We ran r2SCAN+rVV10 on amorphous Ti64Hf14Nb13Si9 oxide (remark: a learned potential made the glass) and found that its mean Born charge (Hf) is 5.39 e, its mean Born charge (Nb) is 6.09 e, its mean Born charge (O) is -2.53 e, its mean Born charge (Si) is 4.01 e and its mean Born charge (Ti) is 5.20 e.

We ran r2SCAN+rVV10 on amorphous 38.3CaO-18.5Al2O3-36.8SiO2-6.5MgO (mol%) (remark: a learned potential made the glass) and found that its mean Born charge (Al) is 2.59 e, its mean Born charge (Ca) is 2.35 e, its mean Born charge (Mg) is 2.03 e, its mean Born charge (O) is -1.78 e and its mean Born charge (Si) is 3.01 e.

We ran r2SCAN+rVV10 on amorphous Ga15Ge25Se60 (remark: a learned potential made the glass) and found that its mean Born charge (Ga) is 2.49 e, its mean Born charge (Ge) is 2.37 e and its mean Born charge (Se) is -1.59 e.

When amorphous (SiO2)0.913(Al2O3)0.087 is calculated with r2SCAN+rVV10 (remark: a learned potential made the glass), the mean Born charge (Al) is 2.64 e, the mean Born charge (O) is -1.61 e and the mean Born charge (Si) is 3.18 e.

We ran r2SCAN+rVV10 on amorphous (La2O3)0.303(TiO2)0.485(Ta2O5)0.212 (remark: a learned potential made the glass) and found that its mean Born charge (La) is 4.36 e, its mean Born charge (O) is -2.49 e, its mean Born charge (Ta) is 5.78 e and its mean Born charge (Ti) is 4.57 e.

When amorphous (La2O3)0.905(ZrO2)0.095 is calculated with r2SCAN+rVV10 (remark: a learned potential made the glass), the mean Born charge (La) is 4.04 e, the mean Born charge (O) is -2.67 e and the mean Born charge (Zr) is 4.62 e.

We ran r2SCAN+rVV10 on amorphous (SiO2)0.588(K2O)0.176(ZnO)0.235 (remark: a learned potential made the glass; the cells have voids) and found that its mean Born charge (K) is 1.18 e, its mean Born charge (O) is -1.65 e, its mean Born charge (Si) is 3.00 e and its mean Born charge (Zn) is 1.83 e.

When amorphous (ZnO)0.83(Ga2O3)0.064(WO3)0.106 is calculated with r2SCAN+rVV10 (remark: a learned potential made the glass), the mean Born charge (Ga) is 2.89 e, the mean Born charge (O) is -2.06 e, the mean Born charge (W) is 5.65 e and the mean Born charge (Zn) is 2.16 e.

We ran r2SCAN+rVV10 on amorphous Ta58La42 oxide (remark: a learned potential made the glass) and found that its mean Born charge (La) is 4.38 e, its mean Born charge (O) is -2.46 e and its mean Born charge (Ta) is 5.69 e.

When amorphous Ge19As49S32 is calculated with r2SCAN+rVV10 (remark: a learned potential made the glass), the mean Born charge (As) is 0.22 e, the mean Born charge (Ge) is 2.33 e and the mean Born charge (S) is -1.69 e.

We ran r2SCAN+rVV10 on amorphous (SiO2)0.667(B2O3)0.293(P2O5)0.04 (remark: a learned potential made the glass) and found that its mean Born charge (B) is 2.25 e, its mean Born charge (O) is -1.55 e, its mean Born charge (P) is 3.31 e and its mean Born charge (Si) is 3.23 e.

When amorphous (Al2O3)0.399(SiO2)0.503(MgO)0.098 is calculated with r2SCAN+rVV10 (remark: a learned potential made the glass), the mean Born charge (Al) is 2.74 e, the mean Born charge (Mg) is 2.07 e, the mean Born charge (O) is -1.73 e and the mean Born charge (Si) is 3.17 e.

When amorphous Y40O60 (at.%) is calculated with r2SCAN+rVV10 (remark: a learned potential made the glass), the mean Born charge (O) is -2.44 e and the mean Born charge (Y) is 3.66 e.

We ran r2SCAN+rVV10 on amorphous (HfO2)0.67(ZrO2)0.25(ZnO)0.08 (remark: a learned potential made the glass) and found that its mean Born charge (Hf) is 4.97 e, its mean Born charge (O) is -2.51 e, its mean Born charge (Zn) is 2.27 e and its mean Born charge (Zr) is 5.19 e.

We ran r2SCAN+rVV10 on amorphous As37Se63 (remark: a learned potential made the glass) and found that its mean Born charge (As) is 1.70 e and its mean Born charge (Se) is -1.00 e.

When amorphous Si0.76Al0.24O1.742N0.092 is calculated with r2SCAN+rVV10 (remark: a learned potential made the glass), the mean Born charge (Al) is 2.65 e, the mean Born charge (N) is -1.94 e, the mean Born charge (O) is -1.65 e and the mean Born charge (Si) is 3.17 e.

When amorphous (SnO2)0.621(Al2O3)0.193(In2O3)0.186 is calculated with r2SCAN+rVV10 (remark: a learned potential made the glass), the mean Born charge (Al) is 2.94 e, the mean Born charge (In) is 3.31 e, the mean Born charge (O) is -2.04 e and the mean Born charge (Sn) is 4.02 e.

We ran r2SCAN+rVV10 on amorphous (SiO2)0.565(MgO)0.305(Y2O3)0.13 (remark: a learned potential made the glass) and found that its mean Born charge (Mg) is 2.07 e, its mean Born charge (O) is -1.83 e, its mean Born charge (Si) is 3.12 e and its mean Born charge (Y) is 3.60 e.

We ran r2SCAN+rVV10 on amorphous (SiO2)0.683(La2O3)0.22(TiO2)0.098 (remark: a learned potential made the glass) and found that its mean Born charge (La) is 4.03 e, its mean Born charge (O) is -1.97 e, its mean Born charge (Si) is 3.27 e and its mean Born charge (Ti) is 3.95 e.

When amorphous Sc0.37Hf0.35Zr0.28O1.507N0.205 is calculated with r2SCAN+rVV10 (remark: a learned potential made the glass), the mean Born charge (Hf) is 4.93 e, the mean Born charge (N) is -3.19 e, the mean Born charge (O) is -2.60 e, the mean Born charge (Sc) is 3.85 e and the mean Born charge (Zr) is 5.04 e.

When amorphous (SiO2)0.473(Al2O3)0.183(HfO2)0.343 is calculated with r2SCAN+rVV10 (remark: a learned potential made the glass), the mean Born charge (Al) is 2.84 e, the mean Born charge (Hf) is 4.50 e, the mean Born charge (O) is -1.90 e and the mean Born charge (Si) is 3.34 e.

When amorphous Al0.78Si0.22O0.644N0.644 is calculated with r2SCAN+rVV10 (remark: a learned potential made the glass), the mean Born charge (Al) is 2.74 e, the mean Born charge (N) is -2.33 e, the mean Born charge (O) is -2.04 e and the mean Born charge (Si) is 3.11 e.

When amorphous (La2O3)0.235(TiO2)0.407(ZrO2)0.358 is calculated with r2SCAN+rVV10 (remark: a learned potential made the glass), the mean Born charge (La) is 4.30 e, the mean Born charge (O) is -2.55 e, the mean Born charge (Ti) is 4.57 e and the mean Born charge (Zr) is 5.10 e.

When amorphous Zn58Ga32Si10 oxide is calculated with r2SCAN+rVV10 (remark: a learned potential made the glass), the mean Born charge (Ga) is 2.84 e, the mean Born charge (O) is -1.94 e, the mean Born charge (Si) is 3.22 e and the mean Born charge (Zn) is 2.09 e.